Task: estimate the HSE06 hybrid DFT result for CaTiH4 (space group R-3m, rhombohedral).
Answer: bulk elastic modulus 85 GPa